the N_O defect in amorphous InGaZnO4 with a low mass density of 4.75 g cm⁻³ (on a threefold-coordinated O site with Ga (1.86, 1.89 Å) and In (2.23 Å) neighbors in the pristine host) was studied in HISS (remark: a learned potential made the glass; not checked against measurements, and a related check on crystals missed; a single hole may be bound too weakly; one site in one model), where its (−/0) thermodynamic transition level below the conduction band edge equals 1.49 eV and its (−/0) thermodynamic transition level above the valence band edge equals 2.11 eV.